Calculated properties

compound	space group	method	cell volume per atom [Å³/atom]
orthorhombic Ta2W3	Fmmm	DFT-PBEsol	16.4